Simulation summary

DFT-r2SCAN predicts that FrMgAlF6 (Imma) has a volume per atom of 14.3 Å³ per atom.

r2SCAN+rVV10 gives Ca[B(OH)₄]₂ (calcium metaborate tetrahydrate) (P1̄, No. 2) a volume per atom of 7.5 Å³ per atom.